1. bilayer of α-In2Se3-type Al2Te3 (fourfold side down) on α-In2Se3-type Al2Te3 (fourfold side up) midway between AcBbA BcCaB and AcBbA CaAbC stacking, stacking notation starts at the bottom, capitals mark anions: LDA (remark: not checked against measurements) energy relative to AcBbA BcCaB stacking 19.70 meV per unit cell, interlayer spacing between the facing atomic planes 3.527 Å